DFT results

## C14H11F2N3S (space group P-1)
r²SCAN+rVV10 results
average Bader volume of C: 9.2 Å^3
average Bader volume of H: 6.1 Å^3
average Bader volume of N: 17.7 Å^3
average Bader volume of S: 24.8 Å^3
average Bader volume of F: 15.2 Å^3

## Ca7 Cr1 N6 (space group No. 60)
r2SCAN results
conduction-band effective mass: 3.20 m0

## Br2 O2 Sm1 Y1 (space group No. 99)
r²SCAN+rVV10 results
density of states effective mass for electrons: 0.69 m0
effective DOS N_c (T = 300 K): 1.4e+19 cm⁻³
splitting between the lowest and second-lowest conduction bands: 0.44 eV
valence-band hole effective mass: 1.8 m0
density of states effective mass of holes: 2.0 m0
VB effective density of states at 300 K: 7.3e+19 cm⁻³

## ScNb2Mn9 (space group C2/m)
r2SCAN results
absolute value of eQV_zz/h at the niobium nucleus: 15.0 MHz
position of the highest-frequency peak in the niobium NQR spectrum: 2.33 MHz

## Ag1 Al3 Ge2 Sr3 (space group No. 189)
r2SCAN results
B_0: 53 GPa

## Co2 F9 K3 Tl1 (space group No. 164)
HSE06 results
magnitude of the largest Co magnetic moment within atomic spheres: 2.59 μ_B
magnitude of the largest Tl magnetic moment within atomic spheres: 0.22 μ_B

## LaPuZn2As2O2 (space group P4mm)
r²SCAN shifted to the HSE06 gap results
ordinary index n_o at 589 nm (E ⊥ c): 3.40
refractive index at 589 nm for light polarized along c: 3.26

## Pd14 Pt1 Se1 (space group No. 38)
r2SCAN results
density of states at the Fermi energy including spin-orbit interaction: 1.38 per eV per atom

## MnAlGe (manganese aluminum germanide) (space group No. 8)
r2SCAN results
unscreened free-electron (Drude) plasma energy: 3.93 eV
minimum unscreened plasma energy over polarizations: 2.41 eV
energy of the lowest plasmon mode: 18.72 eV
solar absorptance of an opaque sample: 42 %
visible light transmittance of a 10 nm film: 17 %
hyperbolic bandwidth: 0.20 eV

## La1 Rh4 Sr1 (space group No. 216)
r2SCAN results
B_0: 132 GPa

## Li₄P₂O₇ (lithium pyrophosphate) (space group No. 2)
r2SCAN results
elastic stiffness C11: 114 GPa
elastic stiffness C12: 37.4 GPa
elastic stiffness C13: 45.3 GPa
elastic stiffness C22: 99.7 GPa
elastic stiffness C23: 33.7 GPa
elastic stiffness C33: 95.1 GPa

## MgSnTeO6 (space group P321)
r2SCAN results
mean net atomic charge of Mg from Bader analysis: 1.78 e
mean net atomic charge of Sn from Bader analysis: 2.61 e
mean net atomic charge of Te from Bader analysis: 3.46 e
mean net atomic charge of O from Bader analysis: -1.31 e

## Al1 Fe2 In1 Rh4 (space group No. 123)
r2SCAN results
reflectance at 450 nm: 58 %
reflectance at 550 nm: 56 %
reflectance at 633 nm: 56 %
reflectance at 650 nm: 55 %

## C2 Ge1 Sb1 Ti4 (space group No. 187)
r2SCAN results
elastic stiffness C11: 259 GPa
elastic stiffness C12: 110 GPa
elastic stiffness C13: 93.7 GPa
elastic stiffness C33: 281 GPa
elastic stiffness C44: 111 GPa

## As1 Te2 Tl1 (space group No. 160)
r²SCAN+rVV10 results
density of states at the Fermi energy including spin-orbit interaction: 0.005 per eV per atom

## Ge3 Nd1 V1 (space group No. 194)
r2SCAN results
ε_2 at 3 eV excluding the intraband (Drude) term: 26
ε_2 at 5 eV excluding the intraband (Drude) term: 12